[r²SCAN] monoclinic KLa2NbO6 (#12): lattice thermal conductivity in its best direction at 300 K by the Boltzmann equation in r2SCAN = 4.59 W/(m K)
[r²SCAN] monoclinic CuInSeS(20-1) slab (#9): surface energy = 0.5 J/m2